DFT results

Calculations on interstitial O near the interface of amorphous Al2O3 on bixbyite In2O3(001) (7.5 Å into the bixbyite In2O3 from interface 1, bonded to 1 In + 2 O at charge +2, bonded to 4 In at charge -2) with TASK (remark: one site in one model; a metastable level in HSE06; the defect moves or rebonds away from this site; its depth differs with its charge; the same calculation in HSE06 missed its lab check) yield a 0/-1 thermodynamic transition level with respect to the VBM of bixbyite In2O3 of 1.94 eV and a -1/-2 thermodynamic transition level with respect to the VBM of bixbyite In2O3 of 1.38 eV.